First-principles data

Compound, Symmetry, System, Method, Remark, Calculated band gap [eV], observed
Pd2Pt6In intermetallic, #44, -, HSE, -, 0.00, -
cadmium niobium oxide (CdNbO3), #148, -, rMS-RPBEl, -, 0.00, -
lutetium silver phosphide (LuAgP2), #129, -, HISS, -, 0.00, -
strontium lead chloride (SrPbCl6), #166, cell parameters taken from SrPtCl6, GGA-PBEsol, -, 0.76, -
Nb2TaSiGe5, C2, +2.4% biaxial strain in the (001) plane, r²SCAN, -, 0.00, -
PdCu6Ge, P-6m2, -, HSE, -, 0.00, -
Ge3O4, #55, shear strain of +3.38% between the [100] and [010] directions, r²SCAN, -, 1.81, -
TiRhCu2Ni2 intermetallic, #44, -, optB88-vdW, -, 0.00, -
CaCoS2O8, C2/m, "+1% uniaxial strain along [100], other dimensions held", HSE, -, 4.97, -
C2H6Zn, #14, under 4 GPa, HSE06+D3, -, 5.18, -
Rb2CdPb, Cmcm, -, GGA-PBEsol, doubtful: the gap is so narrow that the bands may be crossed or inverted, 0.11, -
tin selenide (SnSe), #87, under biaxial strain of +1.6% in the (001) plane, HSE, -, 1.78, "unstrained SnSe (phase not stated): band gap 0.9 eV (indirect, bulk)"